* gas-phase reaction WF6 + SiH3NHSiH3 → W(N(SiH3)2)F5 + HF, second reactant: a molecular model of an imide bridge; surface modeled: silicon nitride: transition-state theory with Eckart tunneling on PBE0-D3(BJ)//ωB97X-D3(BJ) (remark: not checked against measurements) log10(k_∞/cm³ molecule⁻¹ s⁻¹) at 100 °C -30.7, log10(k_∞/cm³ molecule⁻¹ s⁻¹) at 200 °C -27.5, log10(k_∞/cm³ molecule⁻¹ s⁻¹) at 300 °C -25.3, log10(k_∞/cm³ molecule⁻¹ s⁻¹) at 400 °C -23.8
* gas-phase reaction AlF3 + HI → AlF2I + HF: transition-state theory with Eckart tunneling on r2SCAN-D4//ωB97X-D3(BJ) (remark: the same calculation in ωB97M-V missed its lab check on rates; overstated, as the saddle lies below the reactants) log10(k_∞/cm³ molecule⁻¹ s⁻¹) at 100 °C -14.2, log10(k_∞/cm³ molecule⁻¹ s⁻¹) at 200 °C -13.0, log10(k_∞/cm³ molecule⁻¹ s⁻¹) at 300 °C -12.3, log10(k_∞/cm³ molecule⁻¹ s⁻¹) at 400 °C -11.8
* the gas-phase reaction C6H5NH2 + cyclo[OSiH2OSiH2OSiH2] → C6H5NHSiH2OSiH2OSiH2OH, second reactant: a molecular model of a siloxane ring of three Si; surface modeled: silica: transition-state theory with Eckart tunneling on PBE0-D3(BJ)//ωB97X-D3(BJ) (remark: not checked against measurements) log10(k_∞/cm³ molecule⁻¹ s⁻¹) at 100 °C -30.9, log10(k_∞/cm³ molecule⁻¹ s⁻¹) at 200 °C -27.6, log10(k_∞/cm³ molecule⁻¹ s⁻¹) at 300 °C -25.4, log10(k_∞/cm³ molecule⁻¹ s⁻¹) at 400 °C -23.9
* vapor-phase NH3 addition to MoOCl3 producing Mo(NH2)(OH)Cl3: transition-state theory with Eckart tunneling on r2SCAN-D4//ωB97X-D3(BJ) (remark: not checked against measurements; may be far slower at low pressure; the pair may be trapped as a complex) log10(k_∞/cm³ molecule⁻¹ s⁻¹) at 100 °C -26.1, log10(k_∞/cm³ molecule⁻¹ s⁻¹) at 200 °C -23.7, log10(k_∞/cm³ molecule⁻¹ s⁻¹) at 300 °C -22.0, log10(k_∞/cm³ molecule⁻¹ s⁻¹) at 400 °C -20.8
* MoF6 + SiH(CH3)3 → MoHF5 + SiF(CH3)3 (gas-phase ligand exchange): transition-state theory with Eckart tunneling on PBE0-D3(BJ)//ωB97X-D3(BJ) (remark: not checked against measurements; part of the path wasn't followed, so the barrier may be higher) log10(k_∞/cm³ molecule⁻¹ s⁻¹) at 100 °C -22.7, log10(k_∞/cm³ molecule⁻¹ s⁻¹) at 200 °C -21.0, log10(k_∞/cm³ molecule⁻¹ s⁻¹) at 300 °C -19.8, log10(k_∞/cm³ molecule⁻¹ s⁻¹) at 400 °C -19.0
* gas-phase silylation reaction IrCl3 + Si2H6 → Ir(SiH3)Cl2 + SiH3Cl: transition-state theory with Eckart tunneling on PW6B95-D3(BJ)//ωB97X-D3(BJ) (remark: not checked against measurements; overstated, as the saddle lies below the reactants; strong spin-orbit coupling is left out) log10(k_∞/cm³ molecule⁻¹ s⁻¹) at 100 °C -9.5, log10(k_∞/cm³ molecule⁻¹ s⁻¹) at 200 °C -9.7, log10(k_∞/cm³ molecule⁻¹ s⁻¹) at 300 °C -10.4, log10(k_∞/cm³ molecule⁻¹ s⁻¹) at 400 °C -10.9
* the gas-phase reaction MoOF4 + SiF(OH)(OSiH3)2 → MoO(OSiF(OSiH3)2)F3 + HF, second reactant: a molecular model of a silanol beside a fluoride; surface modeled: silica: transition-state theory with Eckart tunneling on r2SCAN-D4//ωB97X-D3(BJ) (ωB97X-V for some structures) (remark: not checked against measurements) log10(k_∞/cm³ molecule⁻¹ s⁻¹) at 100 °C -17.6, log10(k_∞/cm³ molecule⁻¹ s⁻¹) at 200 °C -17.4, log10(k_∞/cm³ molecule⁻¹ s⁻¹) at 300 °C -17.2, log10(k_∞/cm³ molecule⁻¹ s⁻¹) at 400 °C -17.0
* gas-phase insertion WH2Cp2 + SiCl2 → WH(SiHCl2)Cp2: transition-state theory with Eckart tunneling on r2SCAN-D4//ωB97X-D3(BJ) (remark: the same calculation in ωB97M-V missed its lab check on rates; may be far slower at low pressure) log10(k_∞/cm³ molecule⁻¹ s⁻¹) at 100 °C -17.3, log10(k_∞/cm³ molecule⁻¹ s⁻¹) at 200 °C -16.9, log10(k_∞/cm³ molecule⁻¹ s⁻¹) at 300 °C -16.6, log10(k_∞/cm³ molecule⁻¹ s⁻¹) at 400 °C -16.3
* the gas-phase ligand exchange PtCl2(CO)2 + AlI3 → PtClI(CO)2 + AlClI2: transition-state theory with Eckart tunneling on ωB97M-V//ωB97X-D3(BJ) (remark: not checked against measurements; overstated, as the saddle lies below the reactants) log10(k_∞/cm³ molecule⁻¹ s⁻¹) at 100 °C -9.8, log10(k_∞/cm³ molecule⁻¹ s⁻¹) at 200 °C -9.8, log10(k_∞/cm³ molecule⁻¹ s⁻¹) at 300 °C -10.2, log10(k_∞/cm³ molecule⁻¹ s⁻¹) at 400 °C -10.9
* the gas-phase silylation Rh(hfac)(CO)2 + Si2H6 → Rh(SiH3)(CO)2 + SiH3OC(CF3)(CHC(CF3)(O)), hfac: hexafluoroacetylacetonate: transition-state theory with Eckart tunneling on PW6B95-D3(BJ)//ωB97X-D3(BJ) (remark: not checked against measurements) log10(k_∞/cm³ molecule⁻¹ s⁻¹) at 100 °C -26.3, log10(k_∞/cm³ molecule⁻¹ s⁻¹) at 200 °C -23.9, log10(k_∞/cm³ molecule⁻¹ s⁻¹) at 300 °C -22.3, log10(k_∞/cm³ molecule⁻¹ s⁻¹) at 400 °C -21.2
* the gas-phase silylation Cu(dmap)2 + SiH4 → Cu(SiH3)(dmap) + Hdmap, Hdmap: 1-dimethylamino-2-propanol, dmap: 1-dimethylamino-2-propoxide: transition-state theory with Eckart tunneling on PW6B95-D3(BJ)//ωB97X-D3(BJ) (remark: not checked against measurements) log10(k_∞/cm³ molecule⁻¹ s⁻¹) at 100 °C -25.9, log10(k_∞/cm³ molecule⁻¹ s⁻¹) at 200 °C -23.1, log10(k_∞/cm³ molecule⁻¹ s⁻¹) at 300 °C -21.3, log10(k_∞/cm³ molecule⁻¹ s⁻¹) at 400 °C -20.0
* gas-phase reaction MoO2Br2 + N2H4 → MoO2(NH2NH)Br + HBr: transition-state theory with Eckart tunneling on r2SCAN-D4//ωB97X-D3(BJ) (remark: the same calculation in ωB97M-V missed its lab check on rates) log10(k_∞/cm³ molecule⁻¹ s⁻¹) at 100 °C -15.3, log10(k_∞/cm³ molecule⁻¹ s⁻¹) at 200 °C -15.3, log10(k_∞/cm³ molecule⁻¹ s⁻¹) at 300 °C -15.2, log10(k_∞/cm³ molecule⁻¹ s⁻¹) at 400 °C -15.2